compound  system  theory  remark  result
initially clean wurtzite ZnO(10-10) surface after adsorption of 0.7 HBr molecules per nm²  1.34 nm² slab cell  r2SCAN+rVV10  -  shift of the vacuum level from the unmodified surface (against the potential deep in the slab) 0.11 eV
AlN (amorphous)  one Kr atom, guest in the most stable position of one cell, its centre 2.5 Å from the nearest atom of the empty glass, nearest guest–host pair Kr–Al at 2.61 Å  rev-vdW-DF2 on r2SCAN+rVV10 geometries  not checked against measurements; a learned potential made the glass  solution energy (from the free gas, negative if bound) 2.49 eV